ordered Sn$_{0.25}$Si$_{0.25}$Ge$_{0.5}$ (P3m1), under uniaxial strain of +2.4% in the [11-20] direction, other dimensions fixed by GFN1-xTB (tight binding) -> lowest zone-center optical phonon frequency (negative if imaginary) 33.76 1/cm
Hf2ZrTiS8 (P2/m) by PBE+D3(BJ) -> lowest zone-center optical phonon frequency (negative if imaginary) 23.76 1/cm